[r2SCAN+rVV10] adsorbate-free Rh(111), Si atom (in ClSi; bonded to Cl, and to 3 Rh of the surface) of reacted SiH3Cl (split into ClSi (on Rh) and 3 × H (on Rh)), surface concentration Γ = 1.01 nm⁻² (remark: other products may be lower): r(Si-Cl) = 2.03 Å, d(Si–Rh_surf) = 2.27 Å, height z (z = 0 at the top heavy atom of the adsorbate-free surface) = 1.7 Å
[r2SCAN+rVV10] Cl-terminated Si(100)-(2×1) (one Cl per dimer atom), surface Si atom (bonded to Cl and Si, and to 2 O of the adsorbate; 1.3 Å below the adsorbate-free surface's top heavy atom; one of 2 alike) beside reacted RuO4 (split into Ru (on Si) and 4 × O (on Si)), surface concentration Γ = 0.85 nm⁻² (remark: other products may be lower): r(Si-Cl) = 2.02 Å, Si-Si bond distance = 2.40 Å, minimum Si–O bond distance to the adsorbed species = 1.65 Å, longest Si–O bond length to the adsorbate = 1.67 Å